{"formula": "Ti7TaC8", "sg": "Fm-3m", "case": "600 K", "xc": "r2SCAN meta-GGA", "median phonon MFP for thermal transport [nm]": 25, "thermal-conductivity-weighted median phonon group velocity [km/s]": 4.4, "κ-weighted median phonon relaxation time [ps]": 6.1}
{"formula": "AgAuS2", "sg": "C2/m", "case": "600 K", "xc": "r2SCAN+rVV10", "median phonon MFP for thermal transport [nm]": 3.9, "thermal-conductivity-weighted median phonon group velocity [km/s]": 1.7, "κ-weighted median phonon relaxation time [ps]": 2.0}
{"formula": "ThFeAsN", "sg": "P4/nmm", "case": "600 K", "xc": "r2SCAN meta-GGA", "median phonon MFP for thermal transport [nm]": 20, "thermal-conductivity-weighted median phonon group velocity [km/s]": 2.2, "κ-weighted median phonon relaxation time [ps]": 11}
{"formula": "MgAs2O6", "sg": "P-31m", "case": "600 K", "xc": "r2SCAN meta-GGA", "median phonon MFP for thermal transport [nm]": 17, "thermal-conductivity-weighted median phonon group velocity [km/s]": 4.1, "κ-weighted median phonon relaxation time [ps]": 3.9}
{"formula": "SrMgO2", "sg": "Pnma", "case": "300 K", "xc": "r2SCAN meta-GGA", "median phonon MFP for thermal transport [nm]": 22, "thermal-conductivity-weighted median phonon group velocity [km/s]": 3.3, "κ-weighted median phonon relaxation time [ps]": 6.3}
{"formula": "PdCrSnO6", "sg": "P42nm", "case": "600 K", "xc": "r2SCAN meta-GGA", "median phonon MFP for thermal transport [nm]": 24, "thermal-conductivity-weighted median phonon group velocity [km/s]": 3.7, "κ-weighted median phonon relaxation time [ps]": 5.7}
{"formula": "Ba2YFeO5", "sg": "P21/c", "case": "300 K", "xc": "r2SCAN+U", "median phonon MFP for thermal transport [nm]": 45, "thermal-conductivity-weighted median phonon group velocity [km/s]": 2.5, "κ-weighted median phonon relaxation time [ps]": 14}
{"formula": "Ruddlesden–Popper Sr3Ti2O7", "sg": "I4/mmm", "case": "300 K", "xc": "r2SCAN meta-GGA", "median phonon MFP for thermal transport [nm]": 3.2, "thermal-conductivity-weighted median phonon group velocity [km/s]": 3.8, "κ-weighted median phonon relaxation time [ps]": 1.0}
{"formula": "Sr2CaSe3", "sg": "Immm", "case": "300 K", "xc": "r2SCAN+rVV10", "median phonon MFP for thermal transport [nm]": 34, "thermal-conductivity-weighted median phonon group velocity [km/s]": 2.2, "κ-weighted median phonon relaxation time [ps]": 15}
{"formula": "CaTi2O5", "sg": "Pbam", "case": "600 K", "xc": "r2SCAN meta-GGA", "median phonon MFP for thermal transport [nm]": 4.6, "thermal-conductivity-weighted median phonon group velocity [km/s]": 3.7, "κ-weighted median phonon relaxation time [ps]": 1.3}
{"formula": "Ca3Zr2SnN6", "sg": "C2/m", "case": "300 K", "xc": "r2SCAN meta-GGA", "median phonon MFP for thermal transport [nm]": 49, "thermal-conductivity-weighted median phonon group velocity [km/s]": 4.1, "κ-weighted median phonon relaxation time [ps]": 11}
{"formula": "NaFeO2", "sg": "Pna21", "case": "300 K", "xc": "r2SCAN+U", "median phonon MFP for thermal transport [nm]": 42, "thermal-conductivity-weighted median phonon group velocity [km/s]": 2.8, "κ-weighted median phonon relaxation time [ps]": 13}
{"formula": "CoRhAsO6", "sg": "P-31c", "case": "300 K", "xc": "r2SCAN+U", "median phonon MFP for thermal transport [nm]": 53, "thermal-conductivity-weighted median phonon group velocity [km/s]": 3.5, "κ-weighted median phonon relaxation time [ps]": 14}
{"formula": "PbFCl-type ZrOS", "case": "300 K", "xc": "r2SCAN meta-GGA", "median phonon MFP for thermal transport [nm]": 19, "thermal-conductivity-weighted median phonon group velocity [km/s]": 3.7, "κ-weighted median phonon relaxation time [ps]": 5.5}
{"formula": "Rb3InS3", "sg": "C2/m", "case": "300 K", "xc": "r2SCAN+rVV10", "median phonon MFP for thermal transport [nm]": 16, "thermal-conductivity-weighted median phonon group velocity [km/s]": 1.7, "κ-weighted median phonon relaxation time [ps]": 8.4}
{"formula": "Ni2GaSeS2", "sg": "P1", "case": "300 K", "xc": "r2SCAN meta-GGA", "median phonon MFP for thermal transport [nm]": 31, "thermal-conductivity-weighted median phonon group velocity [km/s]": 2.5, "κ-weighted median phonon relaxation time [ps]": 13}